First-principles data

formula  system  functional  remark  mean IE of the two faces [eV]  mean electron affinity of the two faces [eV]  calculated band gap E_g (counting any surface states) [eV]
t-ZrO2 (112) slab in vacuum (P42/nmc, 8 cation layers)  hkl in the 3.6 × 3.6 × 5.2 Å cell setting, O → 2 F substitution at a coverage of 1 per 37 Å² on each surface  r²SCAN+rVV10  not checked against measurements; it may have no barrier to the lower form; only metastable; the k-mesh can miss a band edge  8.43  4.00  4.43